DFT (r2SCAN) gives the potassium sodium iron hydride KNa2FeH6 (space group No. 2) a DOS effective mass md* of the conduction band of 7.0 m_e, an effective density of states for electrons at T = 300 K of 4.7e+20 cm^-3, a ΔE to next CB (same spin) of 1.09 eV, a hole mass of 50 m_e, a density-of-states mass md* for holes of 24 m_e and an effective DOS Nv (T = 300 K) of 3e+21 cm^-3.
DFT (r2SCAN) predicts that Mg3CrTa3N8 (space group R-3m) has a DOS effective mass md* of the conduction band of 0.94 m_e, an effective density of states for electrons at T = 300 K of 2.3e+19 cm^-3, a ΔE to next CB (same spin) of 0.00 eV, a hole mass of 1.6 m_e, a density-of-states mass md* for holes of 1.6 m_e and an effective DOS Nv (T = 300 K) of 5.2e+19 cm^-3.
DFT (r2SCAN) predicts that AcPdTeO6 (space group No. 163) has a DOS effective mass md* of the conduction band of 4.5 m_e, an effective density of states for electrons at T = 300 K of 2.4e+20 cm^-3, a ΔE to next CB (same spin) of 0.00 eV, a hole mass of 13 m_e, a density-of-states mass md* for holes of 11 m_e and an effective DOS Nv (T = 300 K) of 8.8e+20 cm^-3.
r2SCAN+rVV10 gives Rb2CuHgCl6 (space group I4/mmm) a DOS effective mass md* of the conduction band of 3.3 m_e, an effective density of states for electrons at T = 300 K of 1.5e+20 cm^-3, a ΔE to next CB (same spin) of 1.62 eV, a hole mass of 1.4 m_e, a density-of-states mass md* for holes of 2.1 m_e and an effective DOS Nv (T = 300 K) of 7.8e+19 cm^-3.
r2SCAN+U predicts that the sodium chromium oxide Na3CrO4 (space group No. 4) has a DOS effective mass md* of the conduction band of 13 m_e, an effective density of states for electrons at T = 300 K of 1.2e+21 cm^-3, a ΔE to next CB (same spin) of 0.00 eV, an energy separation to the opposite-spin conduction band minimum of 0.86 eV, a hole mass of 10 m_e and a density-of-states mass md* for holes of 7.3 m_e.
DFT (r2SCAN) gives BaPbAl4O8 (space group Imm2) a DOS effective mass md* of the conduction band of 2.2 m_e, an effective density of states for electrons at T = 300 K of 8.1e+19 cm^-3, a CB1–CB2 separation of 0.67 eV, a hole mass of 5.9 m_e, a density-of-states mass md* for holes of 9.1 m_e and an effective DOS Nv (T = 300 K) of 6.9e+20 cm^-3.
DFT (r2SCAN) gives ZnSeF (space group C2) a DOS effective mass md* of the conduction band of 1.4 m_e, an effective density of states for electrons at T = 300 K of 4.1e+19 cm^-3, a CB1–CB2 separation of 2.36 eV, a hole mass of 1.7 m_e, a density-of-states mass md* for holes of 4.2 m_e and an effective DOS Nv (T = 300 K) of 2.2e+20 cm^-3.
DFT (r2SCAN) predicts that the barium platinum uranium oxide BaPtUO6 (space group No. 163) has a DOS effective mass md* of the conduction band of 21 m_e, an effective density of states for electrons at T = 300 K of 2.4e+21 cm^-3, a CB1–CB2 separation of 0.00 eV, a hole mass of 1.8 m_e, a density-of-states mass md* for holes of 2.8 m_e and an effective DOS Nv (T = 300 K) of 1.2e+20 cm^-3.
DFT (r2SCAN) predicts that CsWAsO6 (space group Ima2) has a DOS effective mass md* of the conduction band of 1.4 m_e, an effective density of states for electrons at T = 300 K of 4.1e+19 cm^-3, a CB1–CB2 separation of 0.71 eV, a hole mass of 2.8 m_e, a density-of-states mass md* for holes of 3.0 m_e and an effective DOS Nv (T = 300 K) of 1.3e+20 cm^-3.
r2SCAN+rVV10 gives the sodium strontium bromide Na6SrBr8 (space group No. 225) a DOS effective mass md* of the conduction band of 0.34 m_e, an effective density of states for electrons at T = 300 K of 4.9e+18 cm^-3, a CB1–CB2 separation of 1.23 eV, a hole mass of 2.5 m_e, a density-of-states mass md* for holes of 6.1 m_e and an effective DOS Nv (T = 300 K) of 3.8e+20 cm^-3.
DFT (r2SCAN) predicts that CaPuGe2O7 (space group No. 5) has a DOS effective mass md* of the conduction band of 15 m_e, an effective density of states for electrons at T = 300 K of 1.5e+21 cm^-3, a ΔE to next CB (same spin) of 0.32 eV, an energy separation to the opposite-spin conduction band minimum of 0.94 eV, a hole mass of 8.8 m_e and a density-of-states mass md* for holes of 5.2 m_e.
r2SCAN+rVV10 predicts that the francium silver antimonide Fr5AgSb2 (space group No. 166) has a DOS effective mass md* of the conduction band of 0.15 m_e, an effective density of states for electrons at T = 300 K of 1.5e+18 cm^-3, a CB1–CB2 separation of 1.01 eV, a hole mass of 0.83 m_e, a density-of-states mass md* for holes of 1.7 m_e and an effective DOS Nv (T = 300 K) of 5.6e+19 cm^-3.
r2SCAN+rVV10 gives C10H13ClN2O3S (space group P21) a DOS effective mass md* of the conduction band of 5.3 m_e, an effective density of states for electrons at T = 300 K of 3e+20 cm^-3, a CB1–CB2 separation of 0.00 eV, a hole mass of 5.1 m_e, a density-of-states mass md* for holes of 6.2 m_e and an effective DOS Nv (T = 300 K) of 3.9e+20 cm^-3.
r2SCAN+rVV10 gives MgTe (space group Pmmn) a DOS effective mass md* of the conduction band of 0.24 m_e, an effective density of states for electrons at T = 300 K of 2.9e+18 cm^-3, a CB1–CB2 separation of 0.07 eV, a hole mass of 0.95 m_e, a density-of-states mass md* for holes of 1.7 m_e and an effective DOS Nv (T = 300 K) of 5.5e+19 cm^-3.
r2SCAN+rVV10 predicts that Ca4PSe2Br (space group No. 10) has a DOS effective mass md* of the conduction band of 0.54 m_e, an effective density of states for electrons at T = 300 K of 9.9e+18 cm^-3, a CB1–CB2 separation of 1.15 eV, a hole mass of 0.63 m_e, a density-of-states mass md* for holes of 0.92 m_e and an effective DOS Nv (T = 300 K) of 2.2e+19 cm^-3.
DFT (r2SCAN) predicts that the yttrium bismuth oxide Y3BiO7 (space group No. 63) has a DOS effective mass md* of the conduction band of 0.69 m_e, an effective density of states for electrons at T = 300 K of 1.4e+19 cm^-3, a CB1–CB2 separation of 0.91 eV, a hole mass of 1.8 m_e, a density-of-states mass md* for holes of 2.2 m_e and an effective DOS Nv (T = 300 K) of 8e+19 cm^-3.
r2SCAN+U+rVV10 gives the potassium lithium iron bromide KLiFeBr5 (space group No. 15) a DOS effective mass md* of the conduction band of 22 m_e, an effective density of states for electrons at T = 300 K of 2.6e+21 cm^-3, a ΔE to next CB (same spin) of 0.00 eV, a hole mass of 5.0 m_e, a density-of-states mass md* for holes of 4.6 m_e and an effective DOS Nv (T = 300 K) of 2.5e+20 cm^-3.
DFT (r2SCAN) gives K2(OH)Br (space group No. 11) a DOS effective mass md* of the conduction band of 0.43 m_e, an effective density of states for electrons at T = 300 K of 7.1e+18 cm^-3, a CB1–CB2 separation of 1.83 eV, a hole mass of 16 m_e, a density-of-states mass md* for holes of 13 m_e and an effective DOS Nv (T = 300 K) of 1.1e+21 cm^-3.
r2SCAN+U predicts that Ba2MnCrO6 (space group C2/m) has a DOS effective mass md* of the conduction band of 2.8 m_e, an effective density of states for electrons at T = 300 K of 1.2e+20 cm^-3, a ΔE to next CB (same spin) of 2.08 eV, an energy separation to the opposite-spin conduction band minimum of 1.24 eV, a hole mass of 4.4 m_e and a density-of-states mass md* for holes of 4.8 m_e.
r2SCAN+rVV10 predicts that the lithium plutonium bromide LiPuBr5 (space group No. 15) has a DOS effective mass md* of the conduction band of 5.8 m_e, an effective density of states for electrons at T = 300 K of 3.5e+20 cm^-3, a ΔE to next CB (same spin) of 0.00 eV, an energy separation to the opposite-spin conduction band minimum of 1.27 eV, a hole mass of 4.0 m_e and a density-of-states mass md* for holes of 4.6 m_e.
r2SCAN+rVV10 predicts that K3SbS4 (space group No. 217) has a DOS effective mass md* of the conduction band of 0.84 m_e, an effective density of states for electrons at T = 300 K of 1.9e+19 cm^-3, a CB1–CB2 separation of 1.84 eV, a hole mass of 2.0 m_e, a density-of-states mass md* for holes of 3.9 m_e and an effective DOS Nv (T = 300 K) of 1.9e+20 cm^-3.
r2SCAN+rVV10 predicts that CsRbCaBr4 (space group I4mm) has a DOS effective mass md* of the conduction band of 0.39 m_e, an effective density of states for electrons at T = 300 K of 6.1e+18 cm^-3, a CB1–CB2 separation of 0.25 eV, a hole mass of 4.2 m_e, a density-of-states mass md* for holes of 5.7 m_e and an effective DOS Nv (T = 300 K) of 3.4e+20 cm^-3.
DFT (r2SCAN) gives the copper indium oxide Cu2In2O5 (space group No. 33) a DOS effective mass md* of the conduction band of 0.32 m_e, an effective density of states for electrons at T = 300 K of 4.6e+18 cm^-3, a ΔE to next CB (same spin) of 0.31 eV, a hole mass of 6.7 m_e, a density-of-states mass md* for holes of 6.8 m_e and an effective DOS Nv (T = 300 K) of 4.5e+20 cm^-3.
r2SCAN+rVV10 predicts that TlSbCl6 (space group No. 15) has a DOS effective mass md* of the conduction band of 9.3 m_e, an effective density of states for electrons at T = 300 K of 7.1e+20 cm^-3, a CB1–CB2 separation of 0.00 eV, a hole mass of 6.8 m_e, a density-of-states mass md* for holes of 12 m_e and an effective DOS Nv (T = 300 K) of 1e+21 cm^-3.